[r2SCAN ΔSCF on r2SCAN+rVV10 geometries] clean AlN(10-10), surface Al atom (bonded to 3 N, and to Cl of the adsorbate; 0.1 Å below the adsorbate-free surface's top heavy atom; one of 3 alike) beside reacted Si2Cl6 (split into Cl4Si2 (on Al and N) and 2 × Cl (on Al)), coverage 1.08 per nm² (remark: its lab check passed, but had no case like this; other products may be lower): Al 2p3/2 binding energy shift relative to the substrate peak = 0.58 eV, initial-state part of BE(Al 2p3/2) − BE(substrate Al 2p3/2) = 0.48 eV, core-hole screening contribution to the Al 2p3/2 BE shift relative to the substrate signal = 0.10 eV
[PBEsol ΔSCF on r2SCAN+rVV10 geometries] hydroxylated α-Al2O3(1-102) (4.1 terminal OH/nm², 4.1 bridging OH/nm²), surface Al atom (bonded to 5 O, and to F of the adsorbate; 1.6 Å below the adsorbate-free surface's top heavy atom) beside reacted HF (split into F (on Al) and H (on O)), coverage 0.82 per nm² (remark: its lab check passed, but had no case like this; other products may be lower): Al 2p3/2 binding energy shift relative to the substrate peak = 0.38 eV
[HSE06 ΔSCF on r2SCAN+rVV10 geometries] fluorinated monoclinic HfO2(-111) with a surface F density of 18.3 × 10¹⁴ cm⁻², Al atom (bonded to 2 C, and to F of the surface) of intact adsorbed AlMe3, coverage 0.76 per nm² (remark: not checked against measurements; the surface is metastable, as it has a lower form; partly dissociated, with a bond stretched by over 18%; at best metastable, as a reacted form is lower; a bond of the surface opens): binding-energy shift ΔE_B of the Al 2p3/2 level relative to Al with 3 C neighbors in gaseous Me3Al = 1.16 eV
[RPBE ΔSCF on r2SCAN+rVV10 geometries] bare Co(0001), Al atom (in AlCl2; bonded to 2 Cl, and to 3 Co of the surface) of the adsorbed product of the step AlCl3 → AlCl2* + Cl*, coverage 1.19 per nm² (remark: not checked against measurements; the product may have lower forms): XPS chemical shift of Al 2p3/2 vs. Al bonded to 3 Cl in AlCl3(g) (adsorbate-free surface work function added) = -4.17 eV